DFT results

cubic perovskite KTaO₃ by PET-OMat-S (machine-learned potential) → polycrystalline longitudinal sound velocity 7.116 km/s, polycrystalline transverse sound velocity 4.207 km/s, Debye temperature from elastic constants 589.2 K [experiment: Debye temperature 594 K (cubic perovskite, from elastic constants, low-temperature limit)]
Hf₂SnGeO₈ (space group Pmmn) by r2SCAN → formation energy from the elements -2.82 eV atom⁻¹
SrBiO3 (space group P21/c), +3% biaxial strain in the (010) plane, other dimensions held by r2SCAN → strong-absorption onset (α = 10 μm⁻¹) 1.329 eV, 589 nm reflectivity 11.73 %, 589 nm refractive index 1.914, optical constant k at λ = 589 nm 0.426, 193 nm refractive index 1.716, optical constant k at λ = 193 nm 1.438
CoPd₂Zn (space group P4mm), biaxially strained by +0.75% in the (001) plane by PBEsol → cell length a 2.753 angstrom, unit cell dimension c 6.959 angstrom, ρ_calc 10.62 g/cm3, ⟨dNN⟩ 2.548 angstrom, shortest Pd–neighbor distance in the first coordination shell 2.540 angstrom, maximum first-shell Pd–neighbour separation r_max 2.789 angstrom
CdWN2 (space group P63/mmc), on the lattice of ZnWN2 by r2SCAN → ⟨dNN⟩ 2.111 angstrom, mean bond length between the Cd site and its 6 nearest neighbours 2.236 angstrom
Pb4GeSe3Te2 (space group R-3m), on the lattice of Pb4SnSe3Te2 by PBE0 → theoretical Eg (direct) 1.346 eV
WTiCo8Al2 (space group P3m1) by PBEsol → near-Fermi-level density of states (DOS, window half-width ≈ 0.4 eV) 1.261 states/eV per atom, spin polarization around the Fermi energy -9.38 %, largest on-site spin moment 0.777 μ_B
Ni₂MoS₂Se₄ (space group P3m1) by LDA → 589 nm reflectivity 40.76 %, 589 nm refractive index 2.739, optical constant k at λ = 589 nm 2.124, 193 nm refractive index 1.587, optical constant k at λ = 193 nm 1.788